Calculated properties

We ran DFT (r2SCAN) on rhombohedral Nb2Zn3Al [R-3m] and found that its bulk modulus is 156 GPa.
We ran r2SCAN+rVV10 on tetragonal RbAuTe2 [P4/mbm] and found that its bulk modulus is 22 GPa.
When tetragonal ZrPdAg [I4mm] is calculated with DFT (r2SCAN), the bulk modulus is 143 GPa.
We ran DFT (r2SCAN) on monoclinic Sc6SbAs2P3 [C2/m] and found that its bulk modulus is 92 GPa.
We ran DFT (r2SCAN) on double perovskite Sr2InReO6 and found that its bulk modulus is 162 GPa.
When cubic Zr3Al2O [P4132] is calculated with DFT (r2SCAN), the bulk modulus is 144 GPa.
When monoclinic La5Pd2O12 [C2/m] is calculated with DFT (r2SCAN), the bulk modulus is 135 GPa.
We ran DFT (r2SCAN) on Pd5AgS [P4/mmm] and found that its bulk modulus is 155 GPa.